Calculated properties

When CrTiAsO₆ (space group P3̄1c, No. 163) is calculated with r²SCAN+U, the bulk-to-shear modulus ratio is 1.74, the longitudinal speed of sound is 8.55 km s⁻¹, the vt is 4.87 km s⁻¹, the Debye sound velocity vD is 5.42 km s⁻¹, the Debye characteristic temperature is 753 K and the κ_min is 2.2 W/mK.

When La₂Ga₂Sn (space group P4/mbm, No. 127) is calculated with DFT (r2SCAN), the number of 4p electrons per gallium atom in filled states is 2.1, the band center ε_4p − EF of occupied Ga states is -2.13 eV, the number of 5s electrons per tin atom in filled states is 1.3, the band center ε_5s − EF of occupied Sn states is -7.42 eV, the number of 5p electrons per tin atom in filled states is 2.6 and the band center ε_5p − EF of occupied Sn states is -2.45 eV.

When LaPdAg (space group Pmma, No. 51) is calculated with DFT (r2SCAN), the principal component of the electric field gradient at the lanthanum site is 3.99 ×10²¹ V/m², the electric field gradient asymmetry η at the lanthanum nucleus is 0.86, the La quadrupolar coupling magnitude is 19.9 MHz, the highest pure quadrupole resonance frequency of lanthanum is 3.93 MHz, the principal component of the electric field gradient at the palladium site is 10.5 ×10²¹ V/m² and the electric field gradient asymmetry η at the palladium nucleus is 0.24.

We ran r²SCAN+rVV10 on Ba₃Ag₂Te₄ (space group C2/m, No. 12) and found that its E_form is -1.42 eV/atom.

We ran r²SCAN+U on CoMnPtO₆ (space group P3̄1c, No. 163) and found that its Co 3d partial density of states at the Fermi level per eV per Co atom is 0.36, its Mn 3d partial density of states at the Fermi level per eV per Mn atom is 0.11, its Pt 5d partial density of states at the Fermi level per eV per Pt atom is 0.55 and its O 2p partial density of states at the Fermi level per eV per O atom is 0.36.

When KZnBP₂O₈ (space group C2/c, No. 15) is calculated with DFT (r2SCAN), the bulk-to-shear modulus ratio is 1.83, the longitudinal speed of sound is 4.91 km s⁻¹, the vt is 2.76 km s⁻¹, the Debye sound velocity vD is 3.07 km s⁻¹, the Debye characteristic temperature is 388 K and the κ_min is 1.0 W/mK.

We ran hybrid DFT (HSE06) on BiMnBr₅ (space group C2/c, No. 15) and found that its maximum absolute site-projected moment within Mn spheres is 4.43 Bohr magnetons.

We ran hybrid DFT (HSE06) on RhCu₂Au (space group P4/mmm, No. 123) and found that its theoretical band-gap energy is 0.00 eV.

We ran DFT (r2SCAN) on TaCoAl₂ (space group P4/mmm, No. 123) and found that its magnetic moment per atom is 0.00 μB/atom.

When Y₈Sb₃PTe₄ (space group R3̄m, No. 166) is calculated with r²SCAN+rVV10, the number of 4d electrons per yttrium atom in filled states is 2.1, the number of 5s electrons per antimony atom in filled states is 1.5, the band center ε_5s − EF of occupied Sb states is -9.98 eV, the number of 5p electrons per antimony atom in filled states is 3.9, the band center ε_5p − EF of occupied Sb states is -3.04 eV and the number of 3p electrons per phosphorus atom in filled states is 4.0.

We ran DFT (r2SCAN) on Ca₃IrGe₃ (space group Cmcm, No. 63) and found that its shortest Ir–Ge bond length is 2.54 Å, its distance between nearest germanium atoms is 2.63 Å and its shortest Ca–Ge bond length is 3.02 Å.

We ran DFT (r2SCAN) on Cs₅Au₄At (space group I4/m, No. 87) and found that its shortest Cs–Au bond length is 3.60 Å and its shortest Cs–At bond length is 3.74 Å.